Computed values

crystal & space group & system & method & remark & result \\
\hline
α-cristobalite SiO2(101) with 4.9 Q³ silanols/nm² & - & Zr atom (in C6H18N3O3Zr; bonded to 3 N, and to 2 O of the surface) of the adsorbed product of the step O-Zr(NMe2)3* + O3 → O-Zr(NMe2)2(NMeCH2-OOOH)* (earlier: Zr(NMe2)4 binds at O-H and loses NMe2 as HNMe2), coverage 0.61 per nm² & HSE06 ΔSCF on r2SCAN+rVV10 geometries & its lab check passed, but had no case like this; its calibration, in a metal, may not carry over; the product may have lower forms; less sure for a transition metal in a compound & Zr 3d5/2 BE (vs. E_vac of the adsorbate-free surface, one-point calibration to experiment) 186.47 eV \\
cubic Si & Fd-3m, #227 & gold replacing silicon at the Shockley partial of 90° character, Burgers vector 1/6⟨112⟩, line along ⟨110⟩, glide plane (111), core structure: glide set, with the single-period reconstruction, one defect per 15.4 Å of line & r2SCAN & this method missed its lab check; may be wrong, to judge by measurements & Eb to the dislocation (q = 0, Eb > 0 attractive) 1.48 eV \\
amorphous Ga-Zn oxide (Ga:Zn = 1:1) & - & O atom (bonded to 4 Zn; 3.13 Å from the defect) at an O vacancy (charge +2; the missing O was bonded to 2 Ga and 2 Zn; nearest metals Ga at 1.9 Å, Zn at 2.2 Å, Zn at 2.3 Å, Ga at 3.3 Å and Zn at 3.6 Å) & r2SCAN & not checked against measurements; a learned potential made the glass; includes a lasting rearrangement of the glass; without the cell's charged background, about 0.2 eV higher per unit of positive charge; with the core hole its sign may differ & initial-state oxygen 1s core-electron binding energy minus its mean value in the film without defects 0.04 eV; initial-state oxygen 1s core-electron binding energy minus that of the same atom without the defect 0.20 eV \\
tetragonal Pt2Si & I4/mmm, #139 & freestanding 1.22-nm-thick (112)-oriented thin film, 6 atomic layers, 300 K, current along [11-1] & RPBE on rescaled r2SCAN geometries & not checked against measurements & width-normalized ballistic conductance 8.09 G₀/nm; ballistic electrical conductance divided by cross-section area 0.507 ×10¹⁵ S/m²; ballistic G/A as a fraction of the bulk value 0.646; bulk-normalized conductivity (CRTA, same τ as bulk) 0.534 \\
bilayer α-In2Se3-type Al2Te3 with both fourfold sides at the interface, sliding from AcBbA BcCaB to AcBbA CaAbC stacking & - & sites lettered from the bottom, anions in capitals & LDA & not checked against measurements; a change to the β form may be easier than sliding & sliding activation barrier Ea 19.70 meV per unit cell; E_barrier/A for interlayer sliding 1.397 meV Å⁻² \\
Hf-site Re in amorphous Hf41Si11N48 & - & mean over sites & r2SCAN & a learned potential made the glass & Bader charge on the Re atom 0.67 e; Re Bader volume 17.2 Å³; local magnetic moment of Re 0.1 Bohr magnetons; d_min(Re–X), X = any neighbouring atom 2.11 Å \\
inward hopping of H at the Si termination of ZrSi2(021) & - & axes c < a < b, the most weakly bound atom of an adsorbed layer of 9.8 H atoms/nm² (6 per cell), with the others left on the surface, from its most stable site on the surface to that up to 2.58 Å deep & rev-vdW-DF2 & not checked against measurements & overall barrier height excluding zero-point energy 1.13 eV; ΔE_ZPE (transition state minus initial state) -0.05 eV; ν0(300 °C) 7.5e+12 s⁻¹ \\
transition state of the gas-phase protolysis MoHCp(CO)3 + HCl → MoHCl(CO)3 + CpH & - & singlet path & ωB97X-D3(BJ) & - & magnitude of ν_imag 94 1/cm; sum of Hirshfeld atomic charges Σq over the fragment from reactant 1 -0.05 e \\
bixbyite In2O3 & Ia-3 & Hf on In's site next to Mg on In's site, charge +1, spin 1/2, on the In site with 6 O at a mean 2.18 Å and the In site with 6 O at a mean 2.19 Å, about C1 symmetry, nucleus: Mg with 6 O at 2.12 to 2.20 Å, part of the defect, 2.18 Å from the atom with the most spin & r2SCAN on HSE06 geometries & the isotropic part lacks core polarization & ²⁵Mg isotropic hyperfine coupling constant 1.91 MHz; b(²⁵Mg) = (A∥ − a)/2 -0.17 MHz \\
aqueous cleavage of the Ge-Ge bond of GeH2-Ge on an edge of a ten-atom cage cut from germanium and capped with H, as on a (100) face (a cluster model of germanium) by water & - & 3 further explicit waters, in pure water, direct path with no adduct & LC-ωPBE-D3(BJ)/SMD//B3LYP-D4 & this method missed its lab check; no saddle was found, so a constrained structure stands in for it & Gibbs energy of activation Δ‡G at 25 °C for step 1 (germanium–oxygen bond formation, germanium–germanium bond cleavage and hydrogen transfer) referenced to the separated reactants 189.1 kJ/mol \\
W(110)-(2×1)-O with O in threefold hollows at half-monolayer coverage & - & band of the antisymmetric W-O stretch of O bonded to Si and three W (the higher in wavenumber of 2 such; one mode per cell) at the reacting site after the step SiMe3(NMe2) → SiMe3* + NMe2*, 1.1 nm² cell & PBEsol & not checked against measurements; the product may have lower forms & per-cell infrared absorption intensity for light polarized normal to the surface 0.4 km/mol \\
3C-SiC & F-43m, #216 & C vacancy, net spin 0 μB at charge +2 and 1 μB at charge +1 & HISS & the carrier changes its orbital on the way; from an extrapolated curve; such barriers missed their lab check, and real ones can be far lower & electron capture barrier Eb (classical, CCD, initial charge state q = +2) 0.00 eV \\
cubic GaP & - & Br substitutional on P & DD-RSH-CAM & - & zero-phonon line (ZPL) for hole capture at q = +1 1.66 eV; reorganization energy for hole capture by the q = +1 defect 0.06 eV; vertical emission energy for radiative hole capture by the +1 state 1.60 eV; emission FWHM at 300 K for hole capture in charge state +1 0.13 eV \\
excess oxygen atom in a-W64B20N16 & - & in one cell, at the most stable site, with nearby atoms W 2.01, W 2.04, W 2.08, W 2.11 Å away, without zero-point energy & RPBE on rescaled r2SCAN geometries & not checked against measurements; a learned potential made the glass & ΔE_sol per atom from triplet O2(g) at the lowest-energy site -1.84 eV \\
Co migration along the Σ5 (310)[001] symmetric tilt grain boundary in fcc Rh & - & - & PBEsol & the same calculation in r2SCAN missed its lab check & ΔE_seg (reference: most stable solute site in bulk Rh, negative = segregation favored) -0.19 eV \\
amorphous In-Zn mixed oxide with a molar In-to-Zn ratio of 1:2 & - & In atom (bonded to 6 O at 2.12 to 2.34 Å), defect-free, quenched sample 6 & r2SCAN & such values missed their lab check, which had only other elements; a learned potential made the glass; the sign means little, as η is near 1 & ¹¹⁵In nuclear quadrupole coupling constant (C_Q) -105 MHz; electric field gradient asymmetry parameter 0.95 \\